Calculated properties

| crystal | method | shortest bond from adsorbate F to surface Al [Å] | longest Al-C bond length within the adsorbate [Å] | longest C-C bond length within the adsorbate [Å] | Al-F bond length within the adsorbate [Å] |
|---|---|---|---|---|---|
| Al(CH3CH(CH2)CH3)3F(ads) on RuAl(100) (Al termination) | rev-vdW-DF2 | 1.84 | 2.04 | 1.54 | 1.87 |